With a mean-field microkinetic model on rev-vdW-DF2 (worse than guessing on published processes), we obtain for thermal atomic layer deposition of Mo on Mo(110) from MoO2Cl2 and Zn(C2H5)2, with MoO2Cl2 dosed first (doses: 10 Pa for 2 s then 100 Pa for 10 s, with 5 s purges) (remark: this model missed its lab check; saturation is unsure, as dense layers rebuild the surface; no growth of Mo, with solid C favoured; that may be false, as this functional puts deposition too far uphill; not yet steady) a net Mo growth per cycle (400 °C) of 0.00 atoms/nm².